At the r²SCAN level, AlP [Pbam] shows a TDDFT reflectance at 58.4 nm of 4.8 %, a TDDFT reflectance at 30.4 nm of 0.15 %, a TD-DFT optical penetration depth δ_p at λ = 58.4 nm of 59.6 nm and a TD-DFT optical penetration depth δ_p at λ = 30.4 nm of 318.2 nm.